When B at the Cu/SiO2 coincidence phase boundary, (111) plane of Cu against the O-terminated (0001) plane of α-quartz SiO2 (most stable interstitial site that displaces no host atom, one solute atom per 0.66 nm², matched at 4:1 surface cells, rotated by 0°, SiO2 strained by 2.8% and 2.8%) is calculated with r²SCAN (remark: not checked against measurements; an idealized interface, with no sites tried inside the SiO2), the segregation energy relative to an interstitial site in bulk Cu (negative = favorable segregation) is -2.14 eV.
When B at the coincidence interface of Cu(111) with Si-terminated 3C-SiC(111) (most stable interstitial site, one solute atom per 0.72 nm², matched at 13:9 surface cells, rotated by 13.9°, SiC strained by -1.4% and -1.4%) is calculated with r²SCAN (remark: not checked against measurements; an idealized interface, with no sites tried inside the SiC), the segregation energy relative to an interstitial site in bulk Cu (negative = favorable segregation) is -0.99 eV.